{"compound": "aqueous cleavage of the Si-O bond of Si(CH=CH2)(OH)2-OSiH3 (a cluster model of a low-k film or a silane's monolayer) by water", "system": "associative reaction in pure water with 3 more waters included explicitly", "method": "ωB97M-V/C-PCM//B3LYP-D4", "remark": "this method missed its lab check; the change with temperature is unreliable", "log10(k_Eyring/s⁻¹) per bond at 80 °C in pure water": -4.2, "log10(k_Eyring/s⁻¹) per bond at 160 °C in pure water": -2.9}
{"compound": "gaseous ZnMe(dmp)", "system": "name: (3-dimethylaminopropyl)(methyl)zinc", "method": "B2GP-PLYP-D3(BJ)//ωB97X-D3(BJ)", "remark": "not checked against measurements", "vertical ionization energy [eV]": 8.15, "adiabatic ionization energy [eV]": 7.12}
{"compound": "Ir5Mg2SiB2", "space_group": "P4/mbm, No. 127", "system": "r2SCAN-optimized geometry", "method": "DFT (r2SCAN)", "G/A (ballistic) across (001) [×10¹⁵ S/m²]": 0.371, "G/A (ballistic) across (100) [×10¹⁵ S/m²]": 0.224, "G/A (ballistic) across (110) [×10¹⁵ S/m²]": 0.216, "G/A (ballistic) across (101) [×10¹⁵ S/m²]": 0.362, "G/A (ballistic) across (111) [×10¹⁵ S/m²]": 0.355}
{"compound": "monoclinic ZrO2", "system": "Sr_Zr–H_i complex, charge state -1, C1 symmetry", "method": "RPBE at r2SCAN's lattice", "remark": "the structure may be metastable in r2SCAN", "H-O bond distance at the defect site [angstrom]": 0.990, "d(H···O) from the defect H to the closest acceptor it faces [angstrom]": 1.761}
{"compound": "gas-phase reaction WOCl → WO + Cl", "method": "a collision-limit estimate on CCSD(T)//PBE0-D3(BJ) with Lindemann falloff", "remark": "not checked against measurements; spin-orbit coupling is treated only roughly; a ground state's spin is unsure", "log10 of the upper limit to the rate constant in s⁻¹ at 300 °C in 100 Pa of N2": -28.6}
{"compound": "α-quartz SiO2", "space_group": "P3221, No. 154", "system": "O_i center, spin magnetic moments of 1 and 0 μB in charge states -1 and -2, respectively, metastable in charge state -2", "method": "DD-r2SCAN", "remark": "such values missed their lab check", "Franck–Condon shift d_FC in charge state -1, from the geometry of charge state -2 [eV]": 2.16, "Franck–Condon shift d_FC in charge state -2, from the geometry of charge state -1 [eV]": 2.51}
{"compound": "In-Ga-Zn oxide (amorphous, 5:1:3 metal atomic ratio)", "system": "O atom (bonded to 3 In; 3.67 Å from the defect) at interstitial H (charge -1; as H on metal; nearest metals Zn at 1.7 Å, In at 1.9 Å, In at 2.9 Å, Zn at 3.1 Å and In at 3.5 Å)", "method": "HSE06 on r2SCAN geometries", "remark": "such values missed their lab check; a learned potential made the glass; usually not the lowest form at this charge; includes a lasting rearrangement of the glass", "C_Q(¹⁷O) [MHz]": 4.82}
{"compound": "hexagonal La2O3", "system": "V_O–V_O complex, charge +1, spin 1/2, on the O site with 6 La at a mean 2.73 Å and the O site with 4 La at a mean 2.39 Å, about Cs symmetry, nucleus: La with 6 O at 2.33 to 2.74 Å, 6.69 Å from the atom with the most spin", "method": "PBEsol on HSE06 geometries", "N↑ − N↓ in the atom's Voronoi cell [electrons]": 0.064}
{"compound": "diamond cubic Si", "space_group": "Fd-3m", "system": "Pd on Si's site, charge -1, spin 1/2, about C1 symmetry, nucleus: Si with 4 Si at 2.35 to 2.38 Å, 3.67 Å from the atom with the most spin, mean of 2 alike", "method": "hybrid DFT (HSE06)", "remark": "not the lowest state that a search found; the ground state is unsure", "N↑ − N↓ in the atom's Voronoi cell [electrons]": 0.020, "local s-channel spin population (PAW-sphere projection) [electrons]": 0.002, "p-orbital spin population in the atom's PAW sphere [electrons]": 0.007}
{"compound": "Y3Cu4Si4", "space_group": "Immm", "system": "r2SCAN structure, axes a < b < c", "method": "DFT (r2SCAN)", "G/A (ballistic) across (111) [×10¹⁵ S/m²]": 0.292}
{"compound": "Ru", "space_group": "P63/mmc, No. 194", "system": "Ir_Ru center", "method": "RPBE + defect scattering theory", "remark": "spin-orbit coupling would change it", "Δρ_0,avg/c in the dilute limit [μΩ cm per at.%]": 0.144}
{"compound": "monoclinic HfO2", "space_group": "P21/c", "system": "vacancy on O's site, threefold O site, neutral, 1e20 defects/cm³, averaged over directions", "method": "HSE06 (partly with r2SCAN force constants) + T-matrix and Boltzmann transport", "remark": "the same calculation in r2SCAN missed its lab check; the host's anharmonic force constants fit less well than usual; a lower structure may have been missed; this charge state may not be the stable one", "relative decrease in lattice thermal conductivity κ_L at 300 K [%]": 12, "defect-induced thermal resistivity at 300 K [m K/kW]": 10}
{"compound": "α-Ga2O3", "space_group": "R-3c", "system": "Ge on Ga's site, charge +1", "method": "hybrid DFT (HSE06)", "minimum principal value of the onsite force-constant tensor Φ_ii of the germanium atom [eV/Å²]": 24.7, "on-site IFC of Ge (intermediate axis) [eV/Å²]": 28.6, "largest eigenvalue of the on-site force-constant matrix of Ge [eV/Å²]": 28.6}
{"compound": "second intermediate in the aqueous cleavage of the Si-N bond of SiF3-NHSi(OH)3 (a cluster model of silicon nitride) by HF with H3O⁺", "system": "3 further explicit waters, etchant at 1 mol/L, its parts already together, associative path; at this point: adduct", "method": "ωB97M-V/SMD//B3LYP-D4", "Si-N WBO (bond to leaving group)": 0.46, "IAO net charge q(Si) of the central atom [e]": 2.07, "leaving N atom charge (IAO) [e]": -0.98}
{"compound": "conversion of aqueous [Fe(CN)(H2O)5]²⁺ to [Fe(CN)2(H2O)4]⁺ by uptake of CN⁻ and loss of H2O", "system": "ligand, in any protonation state: cyanide", "method": "r2SCAN-D4/SMD//B3LYP-D4 with 12 explicit outer waters", "remark": "the same calculation in ωB97M-V/SMD missed its lab check; the method's mean absolute error on like measurements is 1.9 log units; a structure keeps a stray imaginary mode", "log K for binding at 25 °C": 5.0}
{"compound": "amorphous In-Ga mixed oxide with a molar In-to-Ga ratio of 1:2", "system": "In atom (with a share of the trapped electrons; neighbours O at 2.11, 2.14 and 2.20 Å; nearest metal Ga at 2.69 Å; 3.51 Å from the defect) at interstitial H (charge -1; as a hydroxyl; nearest metals Ga at 2.5 Å, In at 2.6 Å, Ga at 2.6 Å, In at 2.8 Å and Ga at 2.9 Å)", "method": "DFT (r2SCAN)", "remark": "a learned potential made the glass; metals trap two of the electrons, and in HSE06 such forms are almost never as stable as charge +1; includes a lasting rearrangement of the glass", "excess s-electron population in the atomic sphere over that of the same atom in the absence of the defect": 0.15}
{"compound": "SrTiO3 perovskite with 2 Y on Ti sites and 1 oxygen vacancy per 8 f.u.", "system": "lowest-energy configuration found, zero stress, space group P1, pseudocubic axes with a ≤ b ≤ c", "method": "DFT (LDA)", "remark": "not checked against measurements; omits the quantum motion that keeps real SrTiO3 non-polar; includes local shifts around the defects", "mean Ti polar displacement along the a axis [angstrom]": 0.059, "average Ti polar off-centering along b [angstrom]": 0.018, "polar displacement parallel to c averaged over titanium sites [angstrom]": 0.081}
{"compound": "an O vacancy in amorphous InGaZnO4 (cooled at 3 K/ps)", "system": "168-atom sample no. 4", "method": "HSE06 + transition-state theory with r2SCAN prefactors", "remark": "a learned potential made the glass; not checked against measurements", "activation energy for defect diffusion (charge +2, 100–400 °C) [eV]": 2.19, "lg(D_0 / cm² s⁻¹), charge state +2, Arrhenius fit over 100–400 °C": 0.3}
{"compound": "NO* → N* + O* on the Si-terminated PtSi(011) surface (b < a < c setting)", "method": "r2SCAN+rVV10//rev-vdW-DF2", "remark": "not checked against measurements; the surface itself rearranges", "Δ_rE for separately adsorbed species [eV]": -1.91}
{"compound": "isolated B⁰–Hf⁰ atom pair", "system": "lowest unrestricted SCF solution located", "method": "scalar-relativistic r2SCAN", "net number of unpaired electrons at 0.45 Å": 1, "net number of unpaired electrons at 0.5 Å": 1, "net number of unpaired electrons at 0.6 Å": 1, "net number of unpaired electrons at 0.7 Å": 1, "net number of unpaired electrons at 0.8 Å": 1, "net number of unpaired electrons at 0.9 Å": 1}
{"compound": "V_O with added S near the a-HfO2/a-InGaZnO4 interface", "system": "0.8 Å into the a-InGaZnO4 from interface 1", "method": "hybrid DFT (HSE06)", "remark": "one site in one model", "total spin magnetization in charge state +1 [Bohr magnetons]": 1, "nearest-neighbor distance of the S atom, to Zn, charge state +1 [angstrom]": 2.239, "IAO-based partial atomic charge on S at total charge +1 [e]": -0.34, "peak single-atom spin from Hirshfeld population analysis, on S, in the +1 charge state [Bohr magnetons]": 0.55}
{"compound": "Ag", "space_group": "Fm-3m", "system": "vacancy of Ag", "method": "RPBE", "remark": "the same calculation in PBEsol missed its lab check", "V_rel [Å^3]": -5.1, "dE_f/dε for biaxial strain in the (111) plane, tension positive [meV/%]": 27, "strain derivative of the defect formation energy under uniaxial tension along [100] [meV/%]": 4}
{"compound": "one Cu atom on free-standing monolayer 1H-MoS2 with one S vacancy in the upper face, at 6% biaxial tension", "system": "where it lands from below", "method": "r2SCAN+rVV10", "remark": "this method missed its lab check", "vertical displacement from the sheet midplane, upward positive [angstrom]": -2.56}
{"compound": "Os", "space_group": "P63/mmc, No. 194", "system": "isolated [10-10] nanowire with a diameter of 0.95 nm, made, periodic cell containing 24 atoms", "method": "PBEsol on rescaled r2SCAN geometries", "remark": "this method missed its lab check on elements' work functions", "workfunction ϕ [eV]": 4.76}
{"compound": "AlN", "space_group": "P63mc", "system": "cleavage through a sheet of interstitial H in the (10-10) plane, wurtzite structure, 12.95 H per nm² or 2 per primitive cell of the plane, neutral cell, cut between atomic planes 1.79 Å apart, with Al and N outermost on both sides, with H on the relaxed surface after cleaving", "method": "DFT (r2SCAN)", "Bader charge on H (lower of 2 distinct values) [e]": -0.74, "higher of the 2 distinct H Bader charges [e]": 0.42, "closest H-N contact [angstrom]": 1.024, "vertical distance of hydrogen above the highest host atom (smaller of 2 different values) [angstrom]": 0.86, "H height above the topmost host atom (higher of 2 distinct values) [angstrom]": 1.52, "closest H-Al contact [angstrom]": 1.592}
{"compound": "amorphous In-Ga mixed oxide with a molar In-to-Ga ratio of 3:1", "system": "In atom (bonded to 6 O; 3.81 Å from the defect) at an O vacancy (charge +2; the missing O was bonded to 3 In and 1 Ga; nearest metals In at 2.4 Å, In at 2.4 Å, In at 2.7 Å, Ga at 3.0 Å and Ga at 3.5 Å)", "method": "HSE06 on r2SCAN geometries", "remark": "such values missed their lab check, which had only other elements; a learned potential made the glass; includes a lasting rearrangement of the glass; the sign means little, as η is near 1", "indium-115 quadrupolar coupling C_Q [MHz]": 154}
{"compound": "amorphous Al2O3 with 7.2 OH/nm²", "system": "trimethoxy(phenyl)silane adsorbed, in-plane cell area 2.22 nm²", "method": "transition-state theory on HSE06-D3(BJ)//r2SCAN+rVV10", "remark": "not checked against measurements; one patch of a glass that a learned potential made; the slab has a lower form", "Arrhenius parameter E_a of molecular desorption at 250 °C [eV]": 1.58, "log10(k_des/s⁻¹) for molecular desorption at 150 °C": 2.1, "log10(k_des/s⁻¹) for molecular desorption at 250 °C": 5.7, "log10(k_des/s⁻¹) for molecular desorption at 350 °C": 8.1, "log10(k_des/s⁻¹) for molecular desorption at 450 °C": 9.9}
{"compound": "intermediate in the aqueous cleavage of the Si-Si bond of Si(SiH3)F2-SiH3 (a cluster model of silicon) by OH⁻ with N(CH3)4⁺", "system": "3 further explicit waters, etchant at 1 mol/L, its parts already together, associative path; at this point: adduct", "method": "B3LYP-D4/C-PCM", "Si–Si distance to the leaving group [angstrom]": 2.363, "silicon–oxygen distance in the new bond [angstrom]": 1.674, "angle θ between the newly formed bond and the bond to the leaving group (LG) [°]": 121}
{"compound": "TiO2(101) (anatase, clean surface)", "system": "ordered monolayer of the carboxylic acid C9H18O2 (R-COOH → RCOO* + H*, R = octyl, H* on a surface anion), coverage 5.17 molecules nm⁻², 2 per surface cell", "method": "optB88-vdW on rev-vdW-DF2 geometries", "remark": "this kind of calculation missed its lab check; such changes were mostly too negative", "Φ_coated − Φ_uncoated (step in E_vac at zero band bending) [eV]": -1.10}
{"compound": "MgO", "system": "S_O center, spin magnetic moments of 0 and 1 μB in charge states +2 and +1, respectively", "method": "DD-r2SCAN", "configuration-coordinate difference ΔQ between the q = +2 and q = +1 equilibrium geometries [amu^½ Å]": 4.61, "peak atomic displacement for the +2/+1 charge-state pair [angstrom]": 0.81}
{"compound": "an O vacancy near the interface of SiO2 on Si0.75Ge0.25(001) strained to Si", "system": "0.2 Å into the Si0.75Ge0.25 from interface 2, at a site bonded to 2 Si, Fermi level at the VBM of Si0.75Ge0.25, against O2 molecules", "method": "DFT (r2SCAN)", "remark": "one site in one model; not checked against measurements", "ΔE_f, charge state +2 [eV]": 7.80, "ΔE_f, charge state 0 [eV]": 5.42}
{"compound": "In-Ga-Zn oxide (amorphous, 2:2:1 metal atomic ratio)", "system": "O atom (bonded to 1 In, 1 Ga and 1 Zn; 2.76 Å from the defect) at interstitial H (charge +1; as a hydroxyl; nearest metals Zn at 2.4 Å, Zn at 2.4 Å, In at 2.7 Å, In at 3.4 Å and Ga at 3.5 Å)", "method": "DFT (r2SCAN)", "remark": "not checked against measurements; a learned potential made the glass; without the cell's charged background, about 0.2 eV higher per unit of positive charge; with the core hole its sign may differ", "initial-state oxygen 1s core-electron binding energy minus its mean value in the film without defects [eV]": -0.11, "change in the atom's initial-state O 1s binding energy on introducing the defect [eV]": 0.01}